According to sX-LDA, NaLiSc2S4 in P3m1 (at 8 GPa) has a calculated smallest direct gap of 3.055 eV.